DFT results

tetragonal (P42/nmc) ZrO<sub>2</sub> co-doped with 6.25 at.% Sr and 6.25 at.% W (cation basis) (zero stress, one Zr<sub>28</sub>Sr<sub>2</sub>W<sub>2</sub>O<sub>64</sub> special quasirandom structure (SQS)) was studied in r2SCAN+rVV10 (remark: this method missed its lab check), where its average clamped static dielectric constant equals 40.7, its smallest principal value of ε<sub>r</sub>^S (static) equals 23.3, its second-largest principal static permittivity at constant strain equals 44.3 and its maximum principal static dielectric constant, strain-clamped equals 54.5.